Simulation summary

Formula; Symmetry; Theory; Result
MgTiAg4; #65; r2SCAN+SOC; DOS near EF (about ±0.4 eV) 0.451 states/eV per atom
LaInGaAl2; #63; LDA; "DOS near EF (about ±0.4 eV) 0.436 states/eV per atom; mixing energy relative to LaGa2Al2 and LaIn2Al2 in the I4/mmm structure 6.304 meV per atom"